Crystal  Space group  Functional  Result
MnCo₂CsBr₈  R3̄  r2SCAN+U+rVV10  magnetisation 0.066 T; spin polarisation at Fermi level -97 %
GaNi₆Ca₁₂  Im3̄  r2SCAN meta-GGA  magnetisation 0.058 T; spin polarisation at Fermi level -28 %
Pd₉RhFe₂  P4/mmm  r2SCAN meta-GGA  magnetisation 0.75 T; spin polarisation at Fermi level -68 %
PuAcNa₂Se₄  P2/m  r2SCAN+rVV10  magnetisation 0.26 T
K₃PuP₂O₈  P2₁/m  r2SCAN+U  magnetisation 0.29 T
AlCrV2O6  R3  r2SCAN+U  magnetisation 0.12 T
AmSI  R-3m  r2SCAN+rVV10  magnetisation 0.72 T
Mn₂Na₃Cl₈  C2/m  r2SCAN+U+rVV10  magnetisation 0.35 T; spin polarisation at Fermi level 100 %
Fe₃Ta  R3m  r2SCAN meta-GGA  magnetisation 1.46 T; spin polarisation at Fermi level 5 %
Zn₃CuZr₂  P6₃/mmc  r2SCAN meta-GGA  magnetisation 0.30 T; spin polarisation at Fermi level 1 %
SrEuAuSb  F-43m  r2SCAN+rVV10  magnetisation 0.70 T
MoUCdO₆  P4₂nm  r2SCAN+U  magnetisation 0.19 T